| Crystal | Symmetry | System | Theory | Remark | Result |
|---|---|---|---|---|---|
| MoCoSi | P4/nmm | - | r2SCAN meta-GGA | - | atomic volume 13 Å³ per atom |
| aluminum orthoarsenate | C2221 | -1% biaxial strain in the (001) plane | r2SCAN meta-GGA | - | hole effective mass (harmonic mean over directions) 2.649 m_0; energy relative to the unstrained structure 0.727 meV atom⁻¹; mean in-plane stress (negative in compression) -0.435 GPa |
| methane | I-43m | at 1 GPa | vdW-DF | without LO-TO splitting | highest-frequency Γ mode without LO–TO splitting 3057 cm-1 |
| Cu3Au-type PtCu3 | - | - | LDA (VWN) | doubtful | mean carrier speed at the Fermi energy 5.053 10⁵ m/s |
| GaAl3P3Sb | R3m | - | HISS+SOC | - | atomic volume 22 Å³ per atom |
| VCo2Pt | P4/mmm | - | SevenNet-0 (machine-learned potential) | - | formation energy -0.3 eV per atom |
| Ir3Fe3Cu2 | Cmmm | -2.4% biaxial strain in the (001) plane | r2SCAN meta-GGA | - | net spin moment 1.4 μ_B/atom |
| MoAu5 | P2/m | - | GGA-PBEsol | - | incompressibility 173 GPa |